Computed values

Si dangling bond (backed by three Si) with added S near the interface of SiO2 on Si0.75Ge0.25(001) strained to Si, 0.8 Å from interface 2 on the Si₀.₇₅Ge₀.₂₅ side | HISS (remark: one site in one model; a lower structure may be missing; the passivant also bonds to other atoms; the defect moves or rebonds away from this site; a nearby site is lower; the same calculation in HSE06 missed its lab check) | energy of the +1/0 transition level relative to the valence-band edge of Si₀.₇₅Ge₀.₂₅: 0.38 eV
Hf on Si's site near the interface of pseudomorphic Si0.75Ge0.25 on Si(001), 2.1 Å into the Si0.75Ge0.25 from interface 1, at a site bonded to 4 Si | HSE06 (remark: one site in one model; one charge is only metastable; includes a wider rearrangement of the stack) | energy of the +2/0 transition level relative to the valence-band edge of Si₀.₇₅Ge₀.₂₅: -0.28 eV | Ec − E(+2/0), Si₀.₇₅Ge₀.₂₅: 1.19 eV | E(+2/0) − EV, with EV of Si: -0.02 eV | (+2/0) charge transition level below the CBM of Si: 1.14 eV
silicon vacancy near the interface of HfO₂/SiO₂ on Si₀.₇₅Ge₀.₂₅(001) coherently strained to Si, depth 7.3 Å into Si₀.₇₅Ge₀.₂₅ from interface 4 (bottom Si₀.₇₅Ge₀.₂₅(001)/SiO₂ interface), bonded to 1 Ge and 3 Si | HISS (remark: one site in one model; a nearby site is lower; a lower state of another sort isn't counted; includes a wider rearrangement of the stack; the carrier is trapped on other atoms nearby; the same calculation in HSE06 missed its lab check) | energy of the +1/0 transition level relative to the valence-band edge of Si₀.₇₅Ge₀.₂₅: 0.08 eV